DFT results

- ScPd6Ag (space group P4/mmm): r²SCAN shortest Pd–Pd distance 2.79 Å, distance between the nearest scandium and palladium atoms 2.79 Å, distance between the nearest palladium and silver atoms 2.80 Å
- C6H8MnO4 (space group C2/c): r2SCAN+rVV10 E above hull 103 meV per atom, cohesive energy (E_coh) 4.85 eV per atom, ρ 1.85 g cm⁻³
- L12 ScIr3 (space group Pm-3m): r²SCAN Young's modulus E 318 GPa, Poisson ratio (ν) 0.30, ρ 17.2 g cm⁻³, bulk modulus under hydrostatic loading 265 GPa, AU 1.2, B/G 2.17
- ScHfCu2Sn2 (space group P3m1): r²SCAN Hf NQCC (absolute value) 1045 MHz, position of the highest-frequency peak in the hafnium NQR spectrum 224 MHz
- Pu3MnNa4S8 (space group R-3m): r²SCAN centroid of the occupied S 3p PDOS (EF = 0) -2.89 eV
- RhMg2CaBa (space group P4/mmm): r²SCAN Ba 5d partial density of states at the Fermi level per eV per Ba atom 1.13, Ca 3d partial density of states at the Fermi level per eV per Ca atom 0.41, Rh 4d partial density of states at the Fermi level per eV per Rh atom 0.21
- RbCs2OF (space group Cmcm): r2SCAN+rVV10 c-axis hole effective mass 4.4 m_e, hole effective mass along the a axis 4.8 m_e, b-axis hole effective mass 9.6 m_e
- In4Pt3Ba (space group R-3m): r²SCAN optical dielectric constant (real part, 633 nm) -13, optical dielectric constant (imaginary part, 633 nm) 19
- Al8PtSc2 (space group P4/mmm): r²SCAN principal EFG component Vzz at the Sc site 0.20 ×10²¹ V/m², ηQ(Sc) 0.00, Sc NQCC (absolute value) 1.07 MHz, position of the highest-frequency peak in the scandium NQR spectrum 0.230 MHz
- Hf4Ir3Cu (space group I4/mmm): r²SCAN single-crystal elastic constant C11 274 GPa, single-crystal elastic constant C12 134 GPa, single-crystal elastic constant C13 154 GPa, single-crystal elastic constant C33 169 GPa, single-crystal elastic constant C44 61.8 GPa, single-crystal elastic constant C66 44.2 GPa
- Sc2SrTe4 (space group Pnma): r2SCAN+rVV10 energy offset between the first and second valence bands 0.10 eV
- YAsSe (space group P4/nmm): r²SCAN interband part of Im ε(ω) at a photon energy of 0.5 eV 5.4, interband part of Im ε(ω) at a photon energy of 0.75 eV 10, interband part of Im ε(ω) at a photon energy of 1 eV 14, interband part of Im ε(ω) at a photon energy of 1.25 eV 13, interband part of Im ε(ω) at a photon energy of 1.5 eV 6.3, interband part of Im ε(ω) at a photon energy of 2 eV 4.1
- Mn2VTiAs4 (space group P2/m): r²SCAN cell volume per atom 17.3 Å3/atom
- NaAgN2O6 (space group C2/c): r²SCAN mean Bader charge on sodium atoms 0.91 e, mean Bader charge on silver atoms 0.79 e, mean Bader charge on nitrogen atoms 0.90 e, mean Bader charge on oxygen atoms -0.58 e
- Au5K (space group P6/mmm): r²SCAN bandgap calculated with spin–orbit coupling (SOC) 0.00 eV
- Ru2NdB2 (space group Fddd): r²SCAN CIE L* 77, a* coordinate in CIELAB color space 2, CIELAB b* 4, CIE 1976 a,b chroma 4
- Au3Rh3Sc2 (space group Pmmm): r²SCAN unscreened Drude plasma frequency ħω_p 3.94 eV, lowest of the three principal unscreened plasma energies 3.54 eV, lowest plasmon energy 10.99 eV, fraction of incident sunlight absorbed by an opaque specimen 42 %, daylight transmittance of a 10 nm film 12 %, width of the photon-energy range with hyperbolic dispersion 0.00 eV
- SnY2C (space group R-3m): r²SCAN distance between the nearest yttrium and carbon atoms 2.49 Å, distance between the nearest yttrium and tin atoms 3.33 Å
- C6H5Cl2NO (space group P21/c): r2SCAN+rVV10 per-atom electron population of the occupied N(2p) states 3.1, normalized first moment of the occupied N 2p projected density of states about the VBM -6.63 eV, per-atom electron population of the occupied Cl(3p) states 5.4, normalized first moment of the occupied Cl 3p projected density of states about the VBM -1.36 eV
- PtPdCoV (space group I-4m2): r²SCAN G 96.8 GPa, Young's modulus E 249 GPa, Poisson ratio (ν) 0.29, ρ 12.4 g cm⁻³, bulk modulus under hydrostatic loading 193 GPa, AU 0.84
- Ti3VIn2 (space group P-3m1): r²SCAN optical dielectric constant (real part, 633 nm) 7.5, optical dielectric constant (imaginary part, 633 nm) 22
- Sr3Mg3Ga2 (space group Pnma): r²SCAN mean Sr Bader volume 23.9 Å^3, mean Mg Bader volume 21.6 Å^3, mean Ga Bader volume 52.9 Å^3
- MgMn3O13P3 (space group P21/m): r2SCAN+U slope of ln(magnetic moment) vs. ln(volume) 0.15, bulk modulus under hydrostatic loading 88.5 GPa
- Pt8Te (space group I4/mmm): r²SCAN interband part of Im ε(ω) at a photon energy of 0.5 eV 89, interband part of Im ε(ω) at a photon energy of 0.75 eV 96, interband part of Im ε(ω) at a photon energy of 1 eV 75, interband part of Im ε(ω) at a photon energy of 1.25 eV 66, interband part of Im ε(ω) at a photon energy of 1.5 eV 50, interband part of Im ε(ω) at a photon energy of 2 eV 29